{"formula": "non-crystalline Si3N4 with 4.3 surface NH2 and 4.3 surface NH per square nanometer", "case": "HfCl4 adsorbed on a full inhibitor layer of butylamine (bound by BuNH2 → C4H11N*; 1.7 per nm²), less one molecule per cell,, 1.16 nm² cell", "xc": "transition-state theory on optB88-vdW//r²SCAN+rVV10", "remark": "not checked against measurements; one patch of a glass that a learned potential made; the slab has a lower form; with estimated vibrations", "Arrhenius activation energy E_a,des for desorption of the intact molecule, T = 250 °C [eV]": 2.69, "log10 of the molecular desorption rate constant in s⁻¹ at 150 °C": -13.2, "log10 of the molecular desorption rate constant in s⁻¹ at 250 °C": -7.1, "log10 of the molecular desorption rate constant in s⁻¹ at 350 °C": -2.9}
{"formula": "clean ruthenium (0001) surface", "case": "RuO4 adsorbed on a full inhibitor layer of isopropanol (bound by iPrOH → C3H7O* + ½ H2; 3.8 per nm²), 1.57 nm² cell", "xc": "transition-state theory on r²SCAN+rVV10", "remark": "not checked against measurements; the inhibitors move aside, over an unknown barrier; with estimated vibrations", "Arrhenius activation energy E_a,des for desorption of the intact molecule, T = 250 °C [eV]": 4.63, "lg(A/s⁻¹) for desorption of the undissociated molecule, T = 250 °C": 17.2, "log10 of the molecular desorption rate constant in s⁻¹ at 150 °C": -38.0, "log10 of the molecular desorption rate constant in s⁻¹ at 250 °C": -27.4, "log10 of the molecular desorption rate constant in s⁻¹ at 350 °C": -20.3}
{"formula": "methylated amorphous SiO2 with 2.8 Si-CH3/nm² and 1.4 OH/nm² (model of SiOCH)", "case": "bis(ethylcyclopentadienyl)ruthenium adsorbed on a full inhibitor layer of pivalic acid (bound by tBuCOOH + OH* → C5H9O2* + H2O; 0.7 per nm²), 1.45 nm² cell", "xc": "transition-state theory on optB88-vdW//r²SCAN+rVV10", "remark": "not checked against measurements; one patch of a glass that a learned potential made; the slab may have a lower form; with estimated vibrations", "Arrhenius activation energy E_a,des for desorption of the intact molecule, T = 250 °C [eV]": 0.88, "log10 of the molecular desorption rate constant in s⁻¹ at 150 °C": 7.7, "log10 of the molecular desorption rate constant in s⁻¹ at 250 °C": 9.8, "log10 of the molecular desorption rate constant in s⁻¹ at 350 °C": 11.1}
{"formula": "bare Mo(110)", "case": "Mo(C6H6)2 adsorbed on a full inhibitor layer of acetylacetone (enol) (bound by Hacac → C5H7O2* + ½ H2; 3.3 per nm²), less one molecule per cell,, 1.54 nm² cell", "xc": "transition-state theory on rev-vdW-DF2//r²SCAN+rVV10", "remark": "not checked against measurements; a structure isn't fully relaxed; with estimated vibrations", "Arrhenius activation energy E_a,des for desorption of the intact molecule, T = 250 °C [eV]": 0.57, "log10 of the molecular desorption rate constant in s⁻¹ at 150 °C": 9.6, "log10 of the molecular desorption rate constant in s⁻¹ at 250 °C": 10.9, "log10 of the molecular desorption rate constant in s⁻¹ at 350 °C": 11.8}
{"formula": "a-Al2O3 (7.2 OH/nm²)", "case": "SiH4 adsorbed, 1.11 nm² cell", "xc": "transition-state theory on optB88-vdW//r²SCAN+rVV10", "remark": "not checked against measurements; includes a surface proton's move; one patch of a glass that a learned potential made; the slab has a lower form", "Arrhenius activation energy E_a,des for desorption of the intact molecule, T = 250 °C [eV]": 0.35, "log10 of the molecular desorption rate constant in s⁻¹ at 150 °C": 10.5, "log10 of the molecular desorption rate constant in s⁻¹ at 250 °C": 11.3, "log10 of the molecular desorption rate constant in s⁻¹ at 350 °C": 11.8, "log10 of the molecular desorption rate constant in s⁻¹ at 450 °C": 12.2}
{"formula": "bare TiN(100) surface", "case": "ethanethiol adsorbed, 1.16 nm² cell", "xc": "transition-state theory on rev-vdW-DF2//r²SCAN+rVV10", "remark": "not checked against measurements", "Arrhenius activation energy E_a,des for desorption of the intact molecule, T = 250 °C [eV]": 0.65, "log10 of the molecular desorption rate constant in s⁻¹ at 150 °C": 8.7, "log10 of the molecular desorption rate constant in s⁻¹ at 250 °C": 10.2, "log10 of the molecular desorption rate constant in s⁻¹ at 350 °C": 11.2, "log10 of the molecular desorption rate constant in s⁻¹ at 450 °C": 11.9}
{"formula": "clean tungsten (110) surface", "case": "tetrakis(dimethylamido)molybdenum adsorbed, 1.13 nm² cell", "xc": "transition-state theory on r²SCAN+rVV10", "remark": "a lower, reacted state exists; the adsorbed molecule has a nearly broken bond", "Arrhenius activation energy E_a,des for desorption of the intact molecule, T = 250 °C [eV]": 4.80, "lg(A/s⁻¹) for desorption of the undissociated molecule, T = 250 °C": 23.0, "log10 of the molecular desorption rate constant in s⁻¹ at 150 °C": -34.2, "log10 of the molecular desorption rate constant in s⁻¹ at 250 °C": -23.3, "log10 of the molecular desorption rate constant in s⁻¹ at 350 °C": -15.9, "log10 of the molecular desorption rate constant in s⁻¹ at 450 °C": -10.5}
{"formula": "a-HfO2 (6.7 OH/nm²)", "case": "tetrakis(tert-butoxo)hafnium adsorbed on a full inhibitor layer of (dimethylamino)trimethylsilane (bound by SiMe3(NMe2) + H* → SiC3H9* + C2H7N; 2.5 per nm²), less one molecule per cell,, 1.19 nm² cell", "xc": "transition-state theory on rev-vdW-DF2//r²SCAN+rVV10", "remark": "not checked against measurements; crowded by its periodic images; one patch of a glass that a learned potential made; with estimated vibrations", "Arrhenius activation energy E_a,des for desorption of the intact molecule, T = 250 °C [eV]": 0.98, "log10 of the molecular desorption rate constant in s⁻¹ at 150 °C": 9.1, "log10 of the molecular desorption rate constant in s⁻¹ at 250 °C": 11.4, "log10 of the molecular desorption rate constant in s⁻¹ at 350 °C": 12.9}
{"formula": "clean copper (111) surface", "case": "RuO4 adsorbed on a full inhibitor layer of ethanol (bound by EtOH → C2H5O* + ½ H2; 4.7 per nm²), less one molecule per cell,, 1.48 nm² cell", "xc": "transition-state theory on r²SCAN+rVV10", "remark": "not checked against measurements; the inhibitors move aside, over an unknown barrier; with estimated vibrations", "Arrhenius activation energy E_a,des for desorption of the intact molecule, T = 250 °C [eV]": 3.77, "lg(A/s⁻¹) for desorption of the undissociated molecule, T = 250 °C": 17.0, "log10 of the molecular desorption rate constant in s⁻¹ at 150 °C": -27.9, "log10 of the molecular desorption rate constant in s⁻¹ at 250 °C": -19.3, "log10 of the molecular desorption rate constant in s⁻¹ at 350 °C": -13.5}